DFT results

[r2SCAN] orthorhombic Ba2CaO3 in Fddd, No. 70: net magnetic moment μ = 0.00 μ_B/atom
[r2SCAN+U+rVV10] monoclinic CrTcOF5·4H2O in P21, No. 4: net magnetic moment μ = 0.00 μ_B/atom
[r2SCAN] monetite (DCPA) in P1, No. 1: net magnetic moment μ = 0.00 μ_B/atom
[r2SCAN] trigonal TiTa2Fe8Al in P3m1, No. 156: net magnetic moment μ = 1.26 μ_B/atom
[r2SCAN] trigonal Na2SrO2 in P-3m1, No. 164: net magnetic moment μ = 0.00 μ_B/atom
[r2SCAN] rhombohedral Zr5Ga2C3 in R-3m, No. 166: net magnetic moment μ = 0.00 μ_B/atom
[r2SCAN+rVV10] NaCl-type lanthanum monoantimonide: net magnetic moment μ = 0.00 μ_B/atom
[r2SCAN] Pm3Nb2N6 in I4/mmm (remark: 4f moments left out): net magnetic moment μ = 0.00 μ_B/atom